Simulation summary

According to PBEsol, a neutral Ca-on-As antisite (9-fold site) in CaMn6As4 (P-6m2) (33-atom cell) (remark: not the ground state) has a density of states within about 0.4 eV of the Fermi level of 0.807 states/eV per atom, a spin polarisation near the Fermi level of -19.00 %, a net spin moment of the cell of 36.8 μB and a largest spin moment on one atom of 2.376 μB.
According to OFR2, a neutral Sb vacancy in Zr5Sb3Se (P63/mcm) (36-atom cell) has a density of states within about 0.4 eV of the Fermi level of 0.623 states/eV per atom.
According to rSCAN, PdS (P63/mmc) has a density of states within about 0.4 eV of the Fermi level of 0.557 states/eV per atom.
According to HSE06, a neutral Rh vacancy (6-fold site) in La3Rh7Au2 (C2/m) (36-atom cell) has a density of states within about 0.4 eV of the Fermi level of 0.507 states/eV per atom.